Calculated properties

amorphous GeSe2, one CH4 molecule, at one cell's lowest site, centred 3.27 Å from the nearest atom of the undisturbed glass, closest contact H to Se 2.88 Å by r2SCAN+rVV10 (remark: not checked against measurements; a learned potential made the glass) => binding energy of the dissolved species in the host (free gas as zero, negative if bound) -0.23 eV, ΔZPE of dissolution 0.05 eV
ZrB$_{2}$ (zirconium diboride) in P6/mmm, hexagonal, interstitial Sn atom (Sn$_\text{i}$) by DFT (r2SCAN) (remark: not checked against measurements; may not be converged with the cell's size; it pushes an atom of B off its site) => dissolution energy of Sn, referenced to bulk Sn 11.93 eV
Ti$_{2}$CN in I4$_{1}$/amd, tetragonal, substitutional Sb impurity at the N site (Sb$_\text{N}$), atomically ordered alloy by optB86b-vdW on r2SCAN geometries (remark: not checked against measurements) => solution energy of Sb relative to bulk Sb and N$_{2}$ 9.69 eV
Ta$_{2}$O$_{5}$ with an amorphous structure, one triplet O2 molecule, lowest-energy interstitial site of one cell, centre 2.45 Å from the nearest pristine host atom, shortest nonbonded contact O···O 2.60 Å by rev-vdW-DF2 on r2SCAN+rVV10 geometries (remark: not checked against measurements; a learned potential made the glass; the search can miss sites where the gas takes an electron or reacts) => binding energy of the dissolved species in the host (free gas as zero, negative if bound) 0.18 eV